1. amorphous-phase LaAlO3, reaction La-O + H2 → La-H + H-O of one molecule with one La-O bond, at one 2.4 Å bond picked for a low transition state, with the attacked La bonded to 7 O, and the leaving O to 1 Al and 2 La at angles of 102° and 125° to the bond, at the transition state: r2SCAN+rVV10 (remark: a learned potential made the glass) interatomic distance from the attacked La center to the leaving-group O 3.10 Å, La(attacked)–H(attacking, from the molecule) distance 2.54 Å, H···H distance (attacking atom of the molecule to transferred atom) 0.84 Å, leaving O–transferred H separation 1.49 Å
2. amorphous-phase La2Si2O7, reaction La-O + NH3 → La-NH2 + H-O of one molecule with one La-O bond, at one 2.16 Å bond picked for a low transition state and for a low product, with the attacked La bonded to 6 O, and the leaving O to 3 La at angles of 127° and 138° to the bond, with the molecule beside it, before it reacts: r2SCAN+rVV10 (remark: a learned potential made the glass) interatomic distance from the attacked La center to the leaving-group O 2.18 Å, La···N separation of the attacked centre and the guest molecule's N 2.67 Å, distance between the attacking molecule's nitrogen and the transferring hydrogen 1.03 Å, leaving O–transferred H separation 2.97 Å